First-principles data

## ScBiGa2O6 (space group No. 146)
GGA-PBE results
elastic stiffness constant C13: 70.87 GPa
elastic stiffness constant C33: 184.5 GPa
elastic stiffness constant C44: 52.09 GPa
Poisson's ratio from the Hill-averaged bulk and shear moduli: 0.309
aggregate compressional wave velocity VP: 5.565 km/s
S-wave velocity of the polycrystalline material: 2.926 km/s

## SrAs2O6 (space group No. 162), using the CaAs2O6 cell parameters
GGA-PBE results
elastic stiffness constant C13: 93.74 GPa
elastic stiffness constant C33: 172.6 GPa
elastic stiffness constant C44: 67.94 GPa
Poisson's ratio from the Hill-averaged bulk and shear moduli: 0.300
aggregate compressional wave velocity VP: 6.938 km/s
S-wave velocity of the polycrystalline material: 3.706 km/s

## ordered W0.5Mo0.5SSe (space group No. 187)
GFN1-xTB (tight binding) results
elastic stiffness constant C13: 12.26 GPa
elastic stiffness constant C33: 79.05 GPa
elastic stiffness constant C44: 9.63 GPa
Poisson's ratio from the Hill-averaged bulk and shear moduli: 0.265

## Li4AsH (space group I41/a)
GGA-PBEsol results
elastic stiffness constant C13: 17.93 GPa
elastic stiffness constant C33: 71.81 GPa
elastic stiffness constant C44: 20.25 GPa
Poisson's ratio from the Hill-averaged bulk and shear moduli: 0.331
aggregate compressional wave velocity VP: 4.727 km/s
S-wave velocity of the polycrystalline material: 2.376 km/s

## ordered In0.5Al0.5N (space group No. 156)
r²SCAN results
elastic stiffness constant C13: 98.23 GPa
elastic stiffness constant C33: 351.3 GPa
elastic stiffness constant C44: 67.32 GPa
Poisson's ratio from the Hill-averaged bulk and shear moduli: 0.291
Vickers hardness HV from an empirical formula: 12.37 GPa
aggregate compressional wave velocity VP: 7.141 km/s

## Zn3SeTe2 (space group No. 156)
GGA-PBE results
elastic stiffness constant C13: 26.05 GPa
elastic stiffness constant C33: 89.44 GPa
elastic stiffness constant C44: 20.70 GPa
Poisson's ratio from the Hill-averaged bulk and shear moduli: 0.284
aggregate compressional wave velocity VP: 3.821 km/s
S-wave velocity of the polycrystalline material: 2.098 km/s

## Cd6S5Se (space group No. 156)
LDA results
elastic stiffness constant C13: 48.69 GPa
elastic stiffness constant C33: 101.9 GPa
elastic stiffness constant C44: 15.36 GPa
Poisson's ratio from the Hill-averaged bulk and shear moduli: 0.375
aggregate compressional wave velocity VP: 4.191 km/s
S-wave velocity of the polycrystalline material: 1.876 km/s

## HfSnSi2O8 (space group No. 119)
GGA-PBE results
elastic stiffness constant C13: 138.2 GPa
elastic stiffness constant C33: 436.0 GPa
elastic stiffness constant C44: 92.11 GPa
Poisson's ratio from the Hill-averaged bulk and shear moduli: 0.295
aggregate compressional wave velocity VP: 7.319 km/s
S-wave velocity of the polycrystalline material: 3.947 km/s

## dhcp aluminum
r²SCAN results
elastic stiffness constant C13: 63.05 GPa
elastic stiffness constant C33: 137.4 GPa
elastic stiffness constant C44: 34.33 GPa
Poisson's ratio from the Hill-averaged bulk and shear moduli: 0.314
aggregate compressional wave velocity VP: 7.156 km/s
S-wave velocity of the polycrystalline material: 3.723 km/s
expt.: Al (Fm-3m): Poisson's ratio 0.34 (bulk), longitudinal speed of sound 6.42 km/s (approximate), transverse speed of sound 3109 m/s (polycrystal)

## ordered YSc0.5In0.5N2 (space group No. 160)
GGA-PBEsol results
elastic stiffness constant C13: 95.35 GPa
elastic stiffness constant C33: 339.9 GPa
elastic stiffness constant C44: 95.75 GPa
Poisson's ratio from the Hill-averaged bulk and shear moduli: 0.250
aggregate compressional wave velocity VP: 7.205 km/s
S-wave velocity of the polycrystalline material: 4.159 km/s

## MgZn2Se3 (space group No. 156)
LDA results
elastic stiffness constant C13: 40.40 GPa
elastic stiffness constant C33: 111.2 GPa
elastic stiffness constant C44: 18.85 GPa

## ordered InSe0.5S0.5 (space group No. 160)
PBE+D3(BJ) results
elastic stiffness constant C13: 14.13 GPa
elastic stiffness constant C33: 34.89 GPa
elastic stiffness constant C44: 10.47 GPa